Calculated properties

Crystal  System  Functional  Remark  Mean length of the stretching bonds [Å]
α-cristobalite SiO2(101) surface with 4.9 single silanol groups per nm²  band of the Si-O stretch of OH bonded to Si (one mode per cell) at the reacting site after the step O-MoCl4* + H2S → O-MoCl3(SH)* + HCl (earlier: MoCl5 binds at O-H and loses Cl as HCl), 1.6 nm² cell  rev-vdW-DF2  the product may have lower forms  1.643